Computed values

DFT-r2SCAN gives LuCmO3 (R-3) a computed bandgap of 3.40 eV.

DFT-r2SCAN gives LaNiGa (P-62m) a formation energy per atom of -0.55 eV per atom.

r2SCAN+rVV10 gives Rb2MnBr4 (I4/mmm) a computed bandgap of 3.35 eV.

r2SCAN+rVV10 predicts that Lu2SnTe4 (C2/m) has a formation energy per atom of -1.15 eV per atom.

DFT-r2SCAN gives LiAgF6 (R-3) a magnetization M of 0.00 Bohr magnetons per atom.

DFT-r2SCAN predicts that HgPtF6 (R-3) has a formation energy per atom of -1.59 eV per atom.

DFT-HSE06 gives Na2Ni3Se4 (Fddd) a computed bandgap of 1.16 eV.

DFT-r2SCAN gives Pd6In2B (Fm-3m) a formation energy per atom of -0.53 eV per atom.

DFT-r2SCAN predicts that Sr2PO3F3 (P-1) has a formation energy per atom of -3.48 eV per atom.

DFT-r2SCAN gives Ca2PF (Pnma) a crystal density of 2.32 g/cm3, an energy relative to competing phases of 37 meV/atom and a cohesion energy of 4.50 eV per atom.

DFT-r2SCAN gives Ba2AgTeO6 (I4/m) a computed Eg (direct) of 0.58 eV.

DFT-r2SCAN gives Cs3Fe4(PO4)4 (P1) a formation energy per atom of -2.15 eV per atom.